Computed values

When PdSi<sub>3</sub>Sr (I4mm) is calculated with r²SCAN+SOC, the volume is 18.6 Å³ per atom.